{"compound": "a stack of Al2O3 on Ge(001)", "system": "interface 1, the upper (001) face of Ge against Al2O3", "method": "r²SCAN", "remark": "one small model of the interface; the same calculation in HSE06 missed its lab check", "VBO, Ge relative to a-Al2O3, Ev(Ge) − Ev(a-Al2O3) [eV]": 1.65, "conduction band edge offset between Ge and amorphous Al2O3 (positive when the Ge edge is lower) [eV]": 2.46}
{"compound": "unimolecular gas-phase decomposition of Al(PH3) to Al + PH3", "method": "CCSD(T)//ωB97X-D3(BJ)", "remark": "not checked against measurements", "0 K bond dissociation energy [eV]": 0.26}